First-principles data

## CrVI2Cl2 (C2/c)
r2SCAN+U+rVV10 results
transport spin polarization for the optimal current direction: 0.0 %
largest altermagnetic band splitting: 0.00 eV
average altermagnetic spin splitting: 0.000 eV
stabilization energy of the best altermagnetic state over the best non-altermagnetic state: -0.7 meV per magnetic atom